DFT results

## amorphous SiO2 with 4.1 OH per nm², etch step (*O)2Si(OH)2 + HCl(g) → (*O)SiCl(OH)2 + *OH (HCl breaking the Si-O back bond), at a site where one Si atom starts bonded to O at 1.60, O at 1.63, O at 1.64, O at 1.64 Å, 1.45 nm² cell
RPBE//r2SCAN+rVV10 results
remark: r2SCAN+rVV10 missed its lab check on barriers; one patch of a glass that a learned potential made; one site of one small amorphous model; the surface is metastable, as it has a lower form
intrinsic barrier from the adsorbed state: 1.34 eV
transition-state energy relative to the separated reactants: 1.49 eV
activation energy of the reverse reaction: 1.51 eV
overall barrier (largest rise from any state to a later one): 1.49 eV

## Co(0001), with a full layer of H in fcc hollows, H2 adsorbed, 0.84 nm² cell, gas at 10 Pa
transition-state theory on rev-vdW-DF2//r2SCAN+rVV10 results
remark: not checked against measurements
log10 of the equilibrium fractional coverage by the intact molecule at 250 °C, ignoring reactions: -6.5

## Si(100)-(2×1), with one Cl on each dimer atom, etch step (*Si)2(*SiCl)Si• + F2(g) → (*Si)2(*SiCl)SiF + F(g) (the dangling bond taking F from F2), 1.18 nm² cell
HSE06-D3(BJ)//r2SCAN+rVV10 with a CCSD(T) cluster correction results
remark: not checked against measurements; other bonds change too
ΔE (separated reactants → separated products): -4.22 eV

## TiN(111) terminated by a full O overlayer where the next N plane would sit, with one H per three O, reaction OH* + BuPO3H2 → O2P(OH)Bu* + H2O (BuPO3H2 = butylphosphonic acid), 0.93 nm² surface unit cell
RPBE//r2SCAN+rVV10 results
remark: r2SCAN+rVV10 missed its lab check on barriers; from a constrained structure, not a true saddle
transition-state energy relative to the adsorbed state: 3.04 eV
transition-state energy relative to the separated reactants: 2.36 eV

## amorphous SiCN:H dielectric whose H atomic fraction is 39% (represented by Si36N22C28H54), one triplet O2 molecule, TS structure at the bottleneck window of one cell, a ring made up of 13 Si, 10 C and 3 N, centered 1.84 Å from the nearest atom of the guest-free glass, shortest contact r(O···H) = 2.18 Å
r2SCAN+rVV10 results
remark: the glass is a bond-switching model; the search can miss sites where the gas takes an electron or reacts
net Bader charge on the molecule: -0.04 e
ratio of the molecule's spin magnetic moment to its gas-phase value: 0.98
guest molecule bond length: 1.225 Å
max. glass-atom displacement: 0.81 Å
strain energy E_strain of the host glass: 0.19 eV

## W vacancy in a stack of monoclinic HfO2(010) between W(110) electrodes with 5.6 more O per nm², interface 1, electrode-side interfacial plane, coordination 1 O + 10 W, 9.4×10^13 cm^-2
LAK results
remark: one site in one model; not checked against measurements
formation energy at the electrode's Fermi level (against bcc W): 1.01 eV

## PbMgCa in Pnma, no. 62, r²SCAN meta-GGA geometry, axes labelled c, a, b from longest to shortest
LAK + Boltzmann transport with a constant relaxation time results
remark: the same calculation in r2SCAN missed its lab check on Hall coefficients for a constant mean free path; its Fermi surface is small, so slight doping could change this greatly
normal Hall coefficient at 295 K (low field along a, negative for n-type conduction): 40.8 ×10⁻¹⁰ m³/C
ordinary low-field Hall coefficient RH for B ∥ b at 295 K (negative for electrons): 53.1 ×10⁻¹⁰ m³/C
low-field ordinary Hall coeff. (295 K, B ∥ c, n-type negative): 129 ×10⁻¹⁰ m³/C
direction-averaged ordinary low-field Hall coefficient RH at 295 K (negative for electrons): 74.3 ×10⁻¹⁰ m³/C

## Pca2₁ HfO2 with 12.5% Y on cation sites and 6.25% F on anion sites, σ = 0, Hf28Y4O60F4 SQS (one configuration), homogeneous P reversal through Pbcm, O anions traversing the metal planes
r²SCAN results
remark: the same calculation in r2SCAN+rVV10 missed its lab check; real films switch at far lower fields
intrinsic coercive field for forward switching, from the steepest slope of the energy path: 18.7 MV/cm
Ec (intrinsic, max. path slope, backward): 17.9 MV/cm

## the reaction CHCCHC* → CHCCH* + C* on Ir(111)
r2SCAN+rVV10//rev-vdW-DF2 results
remark: not checked against measurements
ΔE_rxn (species adsorbed separately): 0.07 eV

## O vacancy with 2 added F atoms near the amorphous HfO2/amorphous In2O3 interface, depth in a-In2O3 = 2.4 Å, relative to interface 1
HSE results
remark: one site in one model; shallow levels aren't counted
lowest-formation-energy charge state across the whole amorphous In2O3 band gap: 0.00 e

## tetragonal ZrO2:Ba,W (P42/nmc, 6.25% Ba and 6.25% W relative to all cations), no applied stress, one SQS realization with cell contents Zr28Ba2W2O64
r2SCAN+rVV10 results
remark: the tetragonal cell is distorted, and is tetragonal only on average
average Z*_Born(Ba): 2.87 e
average Z*_Born(Zr): 5.43 e
average Z*_Born(W): 6.33 e
average Z*_Born(O): -2.66 e

## 4-layer MoS2 with mixed 3R/2H stacking (AbA BcB CbC AcA), site order: bottom to top, uppercase = anion
HSE06 on r2SCAN+rVV10 geometries results
remark: not checked against measurements
calculated Eg: 1.53 eV

## the gas-phase dissociative ionization e⁻ + FeCpCl(CO) → FeCpCl⁺ + CO + 2 e⁻
r2SCAN-D4//ωB97X-D3(BJ) results
remark: not checked against measurements; a ground state's spin is unsure
thermochemical threshold Eth(0 K): 9.02 eV

## dichloro(tetramethylethylenediamine)cobalt adsorbed on hydroxylated α-Al2O3(0001), with 15.3 bridging OH per nm², molecular adsorption, coverage 0.73 nm⁻²
RPBE-D3//r2SCAN+rVV10 results
remark: not checked against measurements
electronic adsorption energy ΔE_ads, exothermic negative: -1.08 eV

## AlIn3As4 in P-43m, no. 215, N interstitial, ordered phase of the alloy
r2SCAN+rVV10 with HSE06 band edges results
remark: a lower state may be missing; a charge may not be stable
minimum stable charge state: -1 e

## InGaZnO4 in a low-density amorphous state at 5.24 g/cm³, O atom (neighbours Ga at 1.91 Å (which has 4 O), Zn at 2.04 Å (4 O), In at 2.19 Å (6 O), In at 2.34 Å (4 O); 2.81 Å from the defect) at an O vacancy (charge +1; the missing O was bonded to 1 In, 1 Ga and 2 Zn; nearest metals In at 1.9 Å, Zn at 2.3 Å, Zn at 2.4 Å, Ga at 2.7 Å and Zn at 3.6 Å)
HSE06 on r2SCAN geometries results
remark: a learned potential made the glass; this form is never the stable one in HSE06
s-like net spin within the atom's PAW radius: 0.012 electrons
p contribution to the atom's net spin in its projector augmented-wave (PAW) sphere: 0.044 electrons